Formula; Space group; Case; Method; Remark; Magnetic-ion contribution to the states at the poorer edge of the DMFT gap (0 if there is no gap or a wide band sets it) [%]
Al15BeFe4Nb4; P-4m2, no. 115; double counting: fixed, bands: pbesol, kelvin: 600; PBEsol+DMFT at 600 K with a fixed double counting; -; 0.00
Ho3Ru3InGa8; Pm-3m; -; PBEsol+DMFT at 600 K with a fixed double counting; 4f levels left out; 0.00
V6MgS12; P2_1/m, no. 11; double counting: fixed, bands: r2scan, kelvin: 600; r²SCAN+DMFT at 600 K with a fixed double counting; -; 0.00
VTiN2; P2/c, no. 13; double counting: following, bands: pbesol, kelvin: 600; PBEsol+DMFT at 600 K; -; 0.00
hollandite Ru4KO8; -; double counting: following, bands: r2scan, kelvin: 600; r²SCAN+DMFT at 600 K; -; 0.00
HfMn4P2; P42/mnm; double counting: fixed, bands: r2scan, kelvin: 600; r²SCAN+DMFT at 600 K with a fixed double counting; -; 0.00
MnRe6B3; P6_3mc, no. 186; double counting: fixed, kelvin: 600; PBEsol+DMFT at 600 K with a fixed double counting; -; 0.00
Mn6Nb3ZrSi2; P3m1, no. 156; double counting: fixed, bands: r2scan, kelvin: 600; r²SCAN+DMFT at 600 K with a fixed double counting; -; 0.00
NiPd3S; R-3c; double counting: fixed, bands: pbesol, kelvin: 600; PBEsol+DMFT at 600 K with a fixed double counting; -; 0.00
LaMnCo8Si4; I4/mcm; double counting: fixed, bands: pbesol, kelvin: 600; PBEsol+DMFT at 600 K with a fixed double counting; -; 0.00
VTi3Mg4N8; P6_3/mmc, no. 194; double counting: following, bands: pbesol, kelvin: 600; PBEsol+DMFT at 600 K; -; 0.00
VC7S2; P3, no. 143; u: 5.8, j: 0.0, double counting: fixed, bands: r2scan, kelvin: 600; r²SCAN+DMFT at 600 K with U = 5.8 eV, J = 0 eV and a fixed double counting; -; 0.00
CuFe2Ti2Sb2; R3m, no. 160; double counting: fixed, bands: r2scan, kelvin: 600; r²SCAN+DMFT at 600 K with a fixed double counting; -; 0.00
Re2RuO6; Pbcn, no. 60; double counting: fixed, bands: r2scan, kelvin: 600; r²SCAN+DMFT at 600 K with a fixed double counting; -; 0.00
V8BC13H13Se16; P3, no. 143; double counting: fixed, bands: pbesol, kelvin: 600; PBEsol+DMFT at 600 K with a fixed double counting; -; 0.00
Ni12Co8Sc3P6; Fm-3m, no. 225; double counting: fixed, bands: pbesol, kelvin: 600; PBEsol+DMFT at 600 K with a fixed double counting; -; 0.00
Cu3O4; Pm-3n, no. 223; double counting: following, bands: r2scan, kelvin: 600; r²SCAN+DMFT at 600 K; -; 0.00
Co5Fe3; P4/mmm, no. 123; double counting: fixed, kelvin: 600; r²SCAN+DMFT at 600 K with a fixed double counting; -; 0.00
SrVN2; P4/nmm; u: 3.0, double counting: following, bands: pbesol, kelvin: 600; PBEsol+DMFT at 600 K with U = 3 eV; -; 0.00
Fe4Al3Ge; I4/mmm; double counting: fixed, bands: pbesol, kelvin: 600; PBEsol+DMFT at 600 K with a fixed double counting; -; 0.00
LaNb2O6; C2/m; -; r²SCAN+DMFT at 600 K; -; 0.00
YTiRh2H12; R-3m; double counting: fixed, bands: pbesol, kelvin: 600; PBEsol+DMFT at 600 K with a fixed double counting; -; 0.00
Be2CoSi; I-4m2, no. 119; double counting: fixed, bands: r2scan, kelvin: 600; r²SCAN+DMFT at 600 K with a fixed double counting; -; 0.00
Nb12CrGa5C6; P-62m; -; r²SCAN+DMFT at 600 K with a fixed double counting; -; 0.00